DFT results

a-In–Ga–Zn–O with cation ratio In:Ga:Zn = 5:1:3, O atom (bonded to 2 In, 1 Ga and 1 Zn at 1.97 to 2.33 Å), pristine, quenched model 5 | r²SCAN with semicore states (remark: such values missed their lab check; a learned potential made the glass) | ¹⁷O QCC (C_Q): 2.28 MHz
a-In–Ga–Zn–O with cation ratio In:Ga:Zn = 1:4:1, O atom (bonded to 1 In and 2 Ga; 3.19 Å from the defect) at interstitial H (charge -1; as a hydroxyl; nearest metals Ga at 2.5 Å, Ga at 2.5 Å, Ga at 2.7 Å, Ga at 2.9 Å and Zn at 2.9 Å) | r²SCAN (remark: such values missed their lab check; a learned potential made the glass; metals trap two of the electrons, and in HSE06 such forms are almost never as stable as charge +1; includes a lasting rearrangement of the glass) | ¹⁷O QCC (C_Q): 5.33 MHz | ηQ: 0.60
amorphous indium zinc oxide with an atomic In:Zn ratio of 5:1, O atom (bonded to 4 In at 2.09 to 2.49 Å) (the lower in coupling of 2 such), pristine, quenched model 3 | LAK on r²SCAN geometries (remark: such values missed their lab check; a learned potential made the glass; the sign means little, as η is near 1) | ¹⁷O QCC (C_Q): -1.32 MHz
a-In–Ga–Zn–O with cation ratio In:Ga:Zn = 5:1:6, O atom (bonded to 1 In, 1 Ga and 1 Zn; to 2 In, 1 Ga and 1 Zn without the defect; 3.03 Å from the defect) at interstitial H (charge +1; as a hydroxyl; nearest metals Ga at 2.4 Å, In at 2.6 Å, Zn at 2.9 Å, In at 3.1 Å and In at 3.2 Å) | HSE06 on r²SCAN geometries (remark: such values missed their lab check; a learned potential made the glass) | ¹⁷O QCC (C_Q): -3.87 MHz
amorphous In-Zn oxide (In:Zn = 2:1), O atom (bonded to 3 In and 1 Zn; 2.61 Å from the defect) at interstitial H (charge -1; as H on metal; nearest metals Zn at 1.7 Å, In at 2.1 Å, In at 2.2 Å, In at 3.0 Å and In at 3.0 Å) | LAK on r²SCAN geometries (remark: such values missed their lab check; a learned potential made the glass; usually not the lowest form at this charge) | ¹⁷O QCC (C_Q): -2.90 MHz
amorphous indium gallium oxide with an atomic In:Ga ratio of 1:1, O atom (bonded to 2 In and 1 Ga; 3.12 Å from the defect) at an O vacancy (charge 0; the missing O was bonded to 1 In and 2 Ga; nearest metals Ga at 1.5 Å, Ga at 1.7 Å, In at 2.3 Å, In at 3.5 Å and In at 3.6 Å) | r²SCAN (remark: such values missed their lab check; a learned potential made the glass) | ¹⁷O QCC (C_Q): 2.98 MHz | ηQ: 0.37
amorphous In-Ga oxide (In:Ga = 1:5), O atom (bonded to 3 Ga; 3.29 Å from the defect) at an O vacancy holding two H (charge +2; as one H on metal and a hydroxyl; the missing O was bonded to 3 Ga; nearest metals Ga at 1.9 Å, Ga at 1.9 Å, Ga at 3.1 Å, Ga at 3.8 Å and Ga at 3.9 Å) | LAK on r²SCAN geometries (remark: such values missed their lab check; a learned potential made the glass) | ¹⁷O QCC (C_Q): 4.91 MHz
amorphous In-Ga-Zn oxide (In:Ga:Zn = 1:3:2), O atom (bonded to 2 Ga and 1 Zn at 1.83 to 1.95 Å), defect-free, quenched sample 6 | LAK on r²SCAN geometries (remark: such values missed their lab check; a learned potential made the glass) | ¹⁷O QCC (C_Q): 5.29 MHz
a-In–Ga–Zn–O with cation ratio In:Ga:Zn = 1:3:6, O atom (bonded to 2 Ga and 2 Zn; 3.25 Å from the defect) at an O vacancy (charge +2; the missing O was bonded to 1 Ga and 3 Zn; nearest metals Zn at 1.7 Å, Ga at 2.3 Å, Ga at 2.6 Å, Zn at 2.8 Å and Zn at 2.8 Å) | r²SCAN (remark: such values missed their lab check; a learned potential made the glass; includes a lasting rearrangement of the glass) | ¹⁷O QCC (C_Q): -2.41 MHz | ηQ: 0.33
amorphous In-Zn oxide (In:Zn = 1:2), O atom (bonded to 4 In at 2.13 to 2.27 Å), defect-free, quenched sample 3 | r²SCAN with semicore states (remark: such values missed their lab check; a learned potential made the glass) | ¹⁷O QCC (C_Q): 1.79 MHz
a-In–Ga–Zn–O with cation ratio In:Ga:Zn = 2:3:1, O atom (bonded to 2 In and 1 Ga; 3.44 Å from the defect) at an O vacancy (charge 0; the missing O was bonded to 2 In and 2 Ga; nearest metals Ga at 1.6 Å, In at 2.0 Å, In at 2.2 Å, Ga at 2.2 Å and Zn at 3.5 Å) | r²SCAN (remark: such values missed their lab check; a learned potential made the glass) | ¹⁷O QCC (C_Q): 6.16 MHz | ηQ: 0.32
Ga2O3 in the amorphous phase, O atom (bonded to 3 Ga; 2.76 Å from the defect) at an O vacancy (charge +2; the missing O was bonded to 3 Ga; nearest metals Ga at 2.2 Å, Ga at 2.5 Å, Ga at 2.5 Å, Ga at 3.0 Å and Ga at 3.6 Å) | r²SCAN (remark: such values missed their lab check; a learned potential made the glass; the sign means little, as η is near 1) | ¹⁷O QCC (C_Q): -5.60 MHz | ηQ: 0.99
low-density amorphous InGaZnO4 (5.53 g/cm³), O atom (bonded to 1 In, 1 Ga and 2 Zn; 3.74 Å from the defect) at an O vacancy with one H 2.7 Å away (charge -1; as H on metal; the missing O was bonded to 1 Ga and 2 Zn; the metals nearest to the vacant site are Ga at 1.4 Å, Zn at 1.8 Å, Ga at 2.9 Å, Zn at 3.4 Å and Ga at 3.7 Å) | HSE06 on r²SCAN geometries (remark: such values missed their lab check; a learned potential made the glass; metals trap two of the electrons, and in HSE06 such forms are almost never as stable as charge +1) | ¹⁷O QCC (C_Q): 2.95 MHz
amorphous indium gallium oxide with an atomic In:Ga ratio of 2:1, O atom (bonded to 3 In and 1 Ga; 3.28 Å from the defect) at interstitial H (charge -1; as a hydroxyl; nearest metals In at 2.1 Å, In at 2.4 Å, In at 2.4 Å, In at 2.7 Å and In at 2.8 Å) | HSE06 on r²SCAN geometries (remark: such values missed their lab check; a learned potential made the glass; the structure isn't a minimum in HSE06; it may ionize in a larger cell; metals trap two of the electrons, and in HSE06 such forms are almost never as stable as charge +1) | ¹⁷O QCC (C_Q): -1.97 MHz
a-In–Ga–Zn–O with cation ratio In:Ga:Zn = 4:1:1, O atom (bonded to 4 In at 2.08 to 2.32 Å), pristine, quenched model 6 | r²SCAN with semicore states (remark: such values missed their lab check; a learned potential made the glass) | ¹⁷O QCC (C_Q): 2.23 MHz
amorphous gallium zinc oxide with an atomic Ga:Zn ratio of 1:1, O atom (neighbours Ga at 1.90 Å (which has 4 O), Zn at 1.95 Å (5 O), Zn at 1.96 Å (4 O); 2.51 Å from the defect) at interstitial H (charge -1; as H on metal; nearest metals Zn at 1.6 Å, Ga at 1.8 Å, Zn at 2.4 Å, Ga at 3.0 Å and Zn at 3.1 Å) | LAK on r²SCAN geometries (remark: such values missed their lab check; a learned potential made the glass; usually not the lowest form at this charge) | ¹⁷O QCC (C_Q): 4.10 MHz | ηQ: 0.22